Calculated properties

Within TASK, an O vacancy with added F near the interface of SiO2 on Si0.75Ge0.25(001) strained to Si (1.8 Å into the amorphous SiO2 from interface 1) (remark: one site in one model; the same calculation in HSE06 missed its lab check) is found to have a transition level above valence band of Si0.75Ge0.25 (0/-1) of 0.63 eV.

Within HISS, a near-interface Si vacancy in a pseudomorphic Si$_{0.75}$Ge$_{0.25}$/Si(001) heterostructure (2.1 Å into the Si0.75Ge0.25 from interface 1, at a site bonded to 4 Si) (remark: one site in one model; one charge is only metastable; a nearby site is lower; a lower state of another sort isn't counted; the same calculation in HSE06 missed its lab check) is found to have a transition level above valence band of Si0.75Ge0.25 (+2/+1) of -0.15 eV.